Computed values

HfWTi₂Si₄ (Pm, no. 6); DFT (PBEsol); shortest Si–X distance (X in the first shell) 2.399 Å; longest Si–neighbour distance in the first coordination sphere 2.816 Å
HfNb₂TaSi₄ (Pmm2, no. 25); PET-MAD-S 1.6 (machine-learned potential); volume 16 Å^3/atom
GeSi₇ (Amm2, no. 38), +1% uniaxial strain along [001]; DFT (PBEsol); longest Ge–neighbour distance in the first coordination sphere 2.399 Å; average Poisson strain -0.278 %
CdMgTe₂ (P3m1, no. 156), +1.6% biaxial strain in the (0001) plane, other dimensions held; DFT (PBEsol); lowest optical phonon frequency at Γ (imaginary shown as negative) 32.41 cm-1